Simulation summary

Nb₂TaV₂Al (space group #12) / r²SCAN / mass per unit volume: 8.483 g/cm^3 / average nearest-neighbor distance: 2.663 Å / lattice parameter a: 8.852 Å / lattice constant b: 4.945 Å / lattice parameter c: 5.392 Å / β (conventional cell): 124.7 °
Sr2GeO4 (space group Fddd), Ga substituting for Ge, 1 in 4 / r²SCAN / lattice parameter a: 6.587 Å / lattice constant b: 10.56 Å / lattice parameter c: 12.99 Å / mean dopant-site bond length (CN = 4): 1.844 Å / relative change in mean atomic volume: 0.678 %
Sr2In4O7N (space group Pma2), middle pair / r2SCANh / total magnetization of the cell: 2 μB / highest spin moment of any atom: 0.757 μB
HfRu₂FeC (space group #10), Nb substitutional on Hf (Nb_Hf), 1 in 6 / r2SCAN+SOC / electronic density of states near the Fermi level (within about 0.4 eV): 0.437 states/eV per atom